Calculated properties

HSE06 with spin-orbit coupling where it matters, over all directions run on BaLaCuTe3 (space group Pnma) finished: electron effective mass = 0.48 m₀
HSE06 with spin-orbit coupling where it matters, over all directions run on Hg₅Te₄S (space group P3m1), carriers: electrons finished: electron effective mass = 0.45 m₀
HSE06 with spin-orbit coupling where it matters, over all directions run on Sb₄Cl₁₃F₇ (space group P1) finished: electron effective mass = 0.83 m₀